Calculated properties

[DFT-r2SCAN] TlAgS in Pnma: volume = 24.3 Å3/atom